DFT results

Q: What does r²SCAN+rVV10 give for a neutral Mg atom on In's site in InN (0001) surface, 2×2, In adatoms, otherwise adsorbate-free (1.30 nm² cell) (remark: this method missed its lab check; the polar slab has an unscreened field)?
A: The segregation energy from the fifth atomic layer to an adatom's place (negative if favourable) is 1.32 eV, the segregation energy from the fifth atomic layer to the top atomic layer (a threefold site) (negative if favourable) is -0.49 eV and the fifth-to-third atomic layer segregation energy ΔE_seg (negative when energetically favored) is -0.21 eV.

Task: estimate the rev-vdW-DF2//r²SCAN+rVV10 result for a neutral Ca atom on Ga's site in GaN (0001) surface, 2×2, Ga adatoms, otherwise adsorbate-free (1.05 nm² cell) (remark: r2SCAN+rVV10 missed its lab check; includes a rearrangement of the surface; the dopant has lost some of that site's bonds; the polar slab has an unscreened field).
Answer: segregation energy from the fifth atomic layer to an adatom's place (negative if favourable) -0.27 eV

Q: What does RPBE//r²SCAN+rVV10 give for a neutral Sn atom on Ga's site in GaN (0001) surface, 2×2, Ga adatoms, otherwise adsorbate-free (1.05 nm² cell) (remark: r2SCAN+rVV10 missed its lab check; includes a rearrangement of the surface; the polar slab has an unscreened field)?
A: The segregation energy from the fifth atomic layer to an adatom's place (negative if favourable) is -2.77 eV.